DFT results

Crystal	Space group	Method	Remark	Result
hexagonal BaMg3In2	P6_3/mmc	r2SCAN	-	mean atomic volume 28.9 Å³ per atom
tetragonal PdCu6Au	P4/mmm	r2SCAN	-	bulk modulus 166 GPa
tetragonal LuNi2Si2	I4/mmm	r2SCAN	-	average Bader volume per Lu atom 13.8 Å3; average Bader volume per Ni atom 13.7 Å3; average Bader volume per Si atom 15.1 Å3
tetragonal SrFeAuP	P4/nmm	r2SCAN	-	C11 135 GPa; C12 51.0 GPa; C13 41.9 GPa; C33 101 GPa; C44 22.1 GPa; C66 60.6 GPa
monoclinic NHS2O4Cl2	P2_1/c	r2SCAN+rVV10	-	me*[010] 1.2 m_0; effective electron mass at 4° to the a* axis 1.3 m_0; me* at 4° from c 6.3 m_0
cubic Hf2IrPd	Fm-3m	r2SCAN	-	average net Bader charge per Hf atom 1.69 e; average net Bader charge per Ir atom -2.19 e; average net Bader charge per Pd atom -1.20 e
monoclinic SrAgBiTe3	P2_1/m	r2SCAN+rVV10	-	4d orbital population per Ag atom (occupied states) 9.9; occupied Ag 4d band center relative to the valence band maximum -4.12 eV; 6s orbital population per Bi atom (occupied states) 2.0; occupied Bi 6s band center relative to the valence band maximum -10.89 eV; 6p orbital population per Bi atom (occupied states) 2.5; 5s orbital population per Te atom (occupied states) 1.9
orthorhombic SiNF	Pmn2_1	HSE06	-	theoretical Eg 6.86 eV
TlLuSe2	R-3m	r2SCAN+rVV10 shifted to the HSE06 gap	-	theoretical absorption onset relative to the band gap 1.53 eV; absorption threshold for vertical transitions at α = 10 μm⁻¹ 3.43 eV; coefficient of direct absorption for 589 nm light 0.00 per μm; ideal solar cell efficiency η (thickness L = 0.5 μm, direct absorption) 2.8 %
AgAu3Al2	C2/m	r2SCAN	-	R at λ = 450 nm 65 %; R at λ = 550 nm 66 %; R at λ = 633 nm 67 %; R at λ = 650 nm 68 %
monoclinic La2TiVS6	P2_1/c	r2SCAN	-	energy above the convex hull 0.0 meV atom⁻¹; cohesive energy 5.49 eV/atom; density 4.47 g/cc
trigonal ordered Cs1.5Rb0.5NaAs	P3m1	HSE06	-	theoretical Eg 0.88 eV
hexagonal Mg6PdGa2	P-62m	r2SCAN	-	minimum Mg–Pd interatomic distance 2.67 angstrom; minimum Mg–Ga interatomic distance 2.88 angstrom
hexagonal Zr5Ge3N	P6_3/mcm	r2SCAN	-	bulk modulus 151 GPa
orthorhombic Nb2Ge	Pnma	r2SCAN	-	CIELAB lightness L* 79; redness (a*) 1; colour coordinate b* 4; C* value in CIELAB color space 4
rhombohedral Er7FeI12	R-3	HSE06	4f levels left out	theoretical Eg 0.52 eV
tetragonal Rb2PaI2Br4	I4/mmm	r2SCAN+rVV10	-	unsigned quadrupole coupling constant (QCC) of I 87.9 MHz; highest NQR transition frequency for I 26.4 MHz; electric field gradient (EFG) Vzz at bromine nuclei 2.32 ×10²¹ V/m²; EFG asymmetry parameter η at the Br site 0.88; unsigned quadrupole coupling constant (QCC) of Br 17.3 MHz; highest NQR transition frequency for Br 9.70 MHz
monoclinic Na2NiV2O4F6·2H2O	P2_1/c	r2SCAN+U shifted to the HSE06 gap	-	absorption threshold for vertical transitions at α = 1 μm⁻¹ 4.22 eV; theoretical absorption onset relative to the band gap 0.10 eV; absorption threshold for vertical transitions at α = 10 μm⁻¹ 4.80 eV; coefficient of direct absorption for 589 nm light 0.00 per μm; ideal solar cell efficiency η (thickness L = 0.5 μm, direct absorption) 0.0 %
rhombohedral Sr6CaHf(BO3)6	R-3	r2SCAN	-	energy offset between the first and second valence bands 0.00 eV
orthorhombic Ta2PdS5	Cmcm	r2SCAN+rVV10	-	plasma energy ħω_p 0.27 eV; vF,rms 1.40 ×10⁵ m/s; minimum plasma energy ħω_p 0.11 eV; maximum plasma energy ħω_p 0.42 eV; product of bulk resistivity and mean free path (ρ0λ) along the optimal axis 467 ×10⁻¹⁶ Ω m²
cubic ZrTaMnFe	F-43m	r2SCAN	-	total magnetic moment per atom 0.00 μB/atom
hexagonal Ca3ZnGa3Ge2	P-62m	r2SCAN	-	3d orbital population per Zn atom (occupied states) 9.9; occupied Zn 3d band centre relative to EF -7.75 eV; 4s orbital population per Ga atom (occupied states) 1.4; occupied Ga 4s band centre relative to EF -6.28 eV; 4p orbital population per Ga atom (occupied states) 2.5; occupied Ga 4p band centre relative to EF -3.20 eV
orthorhombic Ag4Zn2Al	Cmmm	r2SCAN	-	CIELAB lightness L* 85; redness (a*) -1; colour coordinate b* 1; C* value in CIELAB color space 2
tetragonal La5Rh2Sn	I4/mcm	r2SCAN	-	μ0M 0.045 T; spin polarization at EF -16 %